Compound & Space group & System & Method & Index of refraction n at a wavelength of 589 nm accounting for electron-hole attraction & experimental value \\
\hline
MgLa2SiO6 & R-3 & on the lattice of MgY2SiO6 & HSE06+BSE & 2.150 & - \\
Al2 Se4 Sr1 & No. 97 & with the lattice vectors of CaAl$_2$Se$_4$ & HSE06+BSE & 2.653 & - \\
Al3 As1 P2 & No. 156 & - & HSE06+BSE & 3.175 & - \\
Lu$_2$O$_2$S (lutetium oxysulfide) & No. 194 & - & HSE06+BSE & 2.318 & - \\
Cs1 F6 Li4 Rb1 & No. 65 & - & HSE06+BSE & 1.581 & - \\
PbHfO$_3$ (lead hafnate) & No. 160 & (0001) biaxial strain, ε = -0.75% & HSE06+BSE & 2.566 & - \\
Cs3 F2 I1 & No. 164 & - & HSE06+BSE & 1.795 & - \\
ordered CaS$_{0.75}$Se$_{0.25}$ & No. 221 & - & HSE06+BSE & 2.486 & - \\
cubic perovskite MgTlF$_3$ & - & 4 GPa & HSE06+BSE & 2.019 & - \\
Ag1 B2 Cu1 S2 Se2 & No. 5 & (010) biaxial strain, ε = -0.8% & HSE06+BSE & 3.079 & - \\
ordered Mg$_{0.25}$Cd$_{0.25}$Zn$_{0.5}$S & No. 111 & - & G0W0+BSE & 2.358 & - \\
Ba2 Lu1 O6 P1 & No. 225 & with the lattice vectors of Ba$_2$LuSbO$_6$ & HSE06+BSE & 2.099 & - \\
ferroelectric orthorhombic hafnium oxide & - & uniaxial ε_[001] = -4.5%, ε$_⊥$ = 0 & G0W0+BSE & 2.247 & unstrained HfO2 (phase not stated): refractive index = 1.95 (infrared) \\
GeC (germanium carbide) & No. 136 & - & HSE06+BSE & 2.829 & - \\
BaY$_2$O$_4$ (barium yttrium oxide) & No. 227 & - & HSE06+BSE & 2.028 & - \\
ordered Sr$_{0.5}$Ca$_{0.5}$F$_2$ & No. 129 & (2,2) superlattice & HSE06+BSE & 1.557 & - \\
SrTe (strontium telluride) & No. 194 & +2.4% uniaxial strain parallel to [11-20] & G0W0+BSE & 2.549 & unstrained SrTe (Fm-3m): refractive index = 2.408 (at 589 nm) \\
cubic calcium metasilicate perovskite & - & +1% uniaxial strain parallel to [001] & HSE06+BSE & 1.968 & unstrained CaSiO3 (wollastonite, P-1): refractive index = 1.632 (at 589 nm, single listed value) \\
Cd1 K2 S4 Sn1 & No. 121 & 6 GPa & HSE06+BSE & 2.543 & - \\
TlF (thallium fluoride) & No. 129 & - & HSE06+BSE & 2.593 & TlF (Pbcm): refractive index = 2.055 (at 589 nm) \\
MgO (magnesium oxide) & No. 156 & +3.6% shear deformation between [1-100] and [11-20] & HSE06+BSE & 1.793 & unstrained MgO (Fm-3m): refractive index = 1.736 (mean index) \\
ordered Mg$_{0.5}$Zn$_{0.5}$Se & No. 115 & - & HSE06+BSE & 2.668 & - \\
BaMg2O3 & Immm & +0.8% biaxial strain in the (100) plane & HSE06+BSE & 2.017 & - \\
ScAl3N4 & Pm & +3% biaxial strain in the (100) plane & HSE06+BSE & 2.426 & - \\
Zn$_2$GeO$_4$ (zinc germanate) & No. 121 & - & HSE06+BSE & 1.885 & Zn2GeO4 (hexagonal, R-3): refractive index = 1.769 (at 589 nm, in the basal plane) \\
Al2 In1 N3 & No. 164 & 1.5 GPa & HSE06+BSE & 2.502 & - \\
ilmenite-type magnesium metasilicate & - & +1.5% uniaxial strain parallel to [0001] & HSE06+BSE & 1.774 & unstrained MgSiO3 (clinoenstatite, P21/c): refractive index = 1.66 (at 589 nm) \\
Ba2HfZrO6 & P4/mmm & -2.4% biaxial strain in the (001) plane, other dimensions held & HSE06+BSE & 2.226 & - \\
perovskite-type rubidium tantalate & - & with the lattice vectors of KTaO$_3$ & HSE06+BSE & 2.424 & - \\
Ga3 Ge2 O14 Sb1 Sr3 & No. 150 & +3% biaxial strain in (0001), no Poisson relaxation & G0W0+BSE & 1.854 & - \\
ordered Mg$_{0.75}$Zn$_{0.25}$O & No. 65 & +3.6% biaxial strain in (001), no Poisson relaxation & HSE06+BSE & 1.949 & - \\
Cd1 La2 O6 Si1 & No. 148 & - & G0W0+BSE & 2.148 & - \\